HSE06 on r2SCAN geometries gives an In atom (bonded to 5 O; 3.94 Å from the defect) at an O vacancy holding one H (charge +1; as H on metal; the missing O was bonded to 1 Ga and 2 Zn; nearest metals Ga at 1.7 Å, Zn at 1.8 Å, Zn at 2.4 Å, Zn at 3.3 Å and Zn at 3.4 Å) in amorphous InGaZnO4 of low density (5.53 g/cm³) (remark: such values missed their lab check, which had only other elements; a learned potential made the glass) a ¹¹⁵In quadrupole coupling C_Q (eQV_zz/h) of 121 MHz.